the gallium yttrium nitride GaYN$_{2}$ (P$\bar{4}$m2, No. 115) was studied in GW (G0W0@PBE), where its calculated bandgap energy equals 1.1 eV.

Within HSE06@PBE, ordered K$_{0.75}$Li$_{0.25}$I (Pm$\bar{3}$m, No. 221) is found to have a calculated bandgap energy of 4.3 eV.